Calculated properties

According to mBJ, Na3LiS4 [P-3m1] has a computed minimum direct energy gap of 2.576 eV. At the GGA-PBEsol level, zinc-blende SiSn (at a pressure of 2 GPa) shows an enthalpy difference with respect to the I-4m2 structure of -61.33 meV per atom.